Calculated properties

We ran vdW-DF-cx on anti-Ruddlesden–Popper Ca4As2O (I4/mmm, No. 139) (+0.75% biaxial strain in the (100) plane) and found that its electron effective mass m* is 0.27 m0.

When RbLiTeBr4Cl2 (C2) is calculated with MGGAC, the electron effective mass m* is 1.46 m0.

We ran PBEsol on ScCuSe2 (R-3m, No. 166) and found that its electron effective mass m* is 0.64 m0.

We ran r2SCAN+D3(BJ) on Se (C2/c) and found that its electron effective mass m* is 0.78 m0.

When PdGeS2Se (C2/m, No. 12) (-0.75% biaxial strain in the (010) plane) is calculated with r2SCAN+rVV10, the electron effective mass m* is 0.39 m0.

We ran PBEsol on Al2Se3S2 (Cm) (+2% uniaxial strain along [010]) and found that its electron effective mass m* is 0.64 m0.

When scheelite ZrGeO4 is calculated with PBEsol, the electron effective mass m* is 0.86 m0.

When SnSi7C8 (R3m) (+2% biaxial strain in the (0001) plane, other dimensions held) is calculated with PBEsol, the electron effective mass m* is 0.55 m0.

When KCuBi2O2Se2 (P-4m2, No. 115) is calculated with r²SCAN, the electron effective mass m* is 0.18 m0.

We ran r²SCAN on K2Sn4SeS7 (P1, No. 1) (+3% biaxial strain in the (010) plane) and found that its electron effective mass m* is 0.74 m0.

When KLaSn2O6 (P4/mmm) (-2.4% uniaxial strain along [100]) is calculated with SCAN, the electron effective mass m* is 0.24 m0.

When W2Mo2SSe7 (P3m1) is calculated with rev-vdW-DF2 (remark: doubtful), the electron effective mass m* is 0.74 m0.